DFT results

When thermal Rh ALD (Rh(C₂H₄)₂(acac) + H₂O) on Rh(211) (doses: 10 Pa for 2 s then 100 Pa for 10 s, with 5 s purges, acac: acetylacetonate) is calculated with a mean-field microkinetic model on optB88-vdW//rev-vdW-DF2 (worse than guessing on published processes) (remark: this model missed its lab check; every site acts as a step edge in the model; the model has no sink for the precursor's carbon, so any that stays limits growth; saturation is unsure, as dense layers rebuild the surface), the minimum temperature of the ALD window, scanned from 50 to 400 °C is 175 °C. When thermal ALD of Ru on Ru(10-11) from RuO4, then H2 (doses: 10 Pa for 2 s then 100 Pa for 10 s, with 5 s purges) is calculated with a mean-field microkinetic model on rev-vdW-DF2 (worse than guessing on published processes) (remark: this model missed its lab check; the precursor may go on decomposing, so the real window may end far lower; the film may be impure), the minimum temperature of the ALD window, scanned from 50 to 400 °C is 150 °C and the ALD window upper limit (scan range 50–400 °C) is 375 °C.